DFT results

orthorhombic AlAg2F5 (space group Immm, No. 71) by PET-MAD-S 1.6 (machine-learned potential) -> minimum optical phonon frequency ω_min at the Γ point (imaginary modes negative) 80.14 cm-1